monoclinic Cd5SSe2Te2 in Cm, (010) slab, 6.6 Å slab / DFT-PBEsol / VBM depth below vacuum 5.5 eV
ZrSHCl in R3m, sheet, 1 layer / DFT (LDA) (remark: doubtful) / VBM depth below vacuum 6.9 eV
orthorhombic ordered Mg0.5Zn0.5Se in Pmn21, (100) slab, 6.1 Å slab / r²SCAN+D3(BJ) / VBM depth below vacuum 6.1 eV
Cu2InAlSe4 in I-42m, (100) surface, 5.7 Å film / DFT-r2SCAN / VBM depth below vacuum 5.1 eV
hexagonal Br2HK in P63/mmc, (11-20) slab, 10.2 Å slab / DFT-PBEsol / VBM depth below vacuum 6.6 eV
Hf2PtSe3Te3, sheet / WC / VBM depth below vacuum 5.0 eV
K4ZnSb2 in R-3m, (11-20) surface, 11.9 Å film / HSE12 / VBM depth below vacuum 3.4 eV
rhombohedral CsLaTe2 in R-3m, (11-20) slab, 14.1 Å slab / DFT-HSE06 / VBM depth below vacuum 4.6 eV
monoclinic Bi5Sb7 in Cm, (010) slab, 19.9 Å slab / DFT-PBEsol / VBM depth below vacuum 4.3 eV
monoclinic CdCu2GeSSe3 in Cm, (010) slab, 4.0 Å slab / HSEsol / VBM depth below vacuum 6.3 eV
rhombohedral bismuth telluride in R3m, sheet, 1-layer slab / r²SCAN+D3(BJ) / VBM depth below vacuum 5.5 eV; vs expt.: Bi2Te3 (R-3m): ionisation energy 5.3 eV (photoemission threshold)
monoclinic AsP3 in Pm, sheet, 2L / SCAN+rVV10 (remark: doubtful) / VBM depth below vacuum 5.5 eV
monoclinic Te4Tl4Zr in C2/m, (110) slab, 12.1 Å slab / HISS+SOC / VBM depth below vacuum 4.9 eV
orthorhombic BiCuF2S in Cmcm, (110) slab, 3.7 Å slab / r²SCAN+SOC / VBM depth below vacuum 5.8 eV
gamma-copper(I) iodide in F-43m, (110) slab, 6.3 Å slab / DFT-HSE06 / VBM depth below vacuum 5.8 eV; vs expt.: CuI (F-43m): ionisation energy 6 eV (photoemission threshold)
monoclinic S2SnSr in P21/m, (010) slab, 4.1 Å slab / DFT-r2SCAN / VBM depth below vacuum 4.6 eV